Simulation summary

According to r2SCAN with HSE06's opening, a-SiO<sub>2</sub>/largely crystalline HfO<sub>2</sub> with a dipole layer of mixed oxide, 75% Sm plus 25% Ga (remark: a learned potential made the glass; 4f levels left out) has a calculated slab gap of 4.967 eV. According to r2SCAN with HSE06 band edges, 4H-SiC(0001) covered by TiN (remark: this method failed its lab check) has an electron barrier of 1.72 eV and a hole barrier of 1.42 eV. At the r2SCAN with HSE06 band edges level, RhPb2 on Si(111) (remark: this method failed its lab check) shows an electron barrier of 0.68 eV and a hole barrier of 0.43 eV. According to r2SCAN+rVV10, I-42d CuGaSe2(110) on F-43m CdTe(110) has a work of separation of 0.30 J/m², a shortest distance across of 2.70 Å and an interface dipole of 0.43 eV.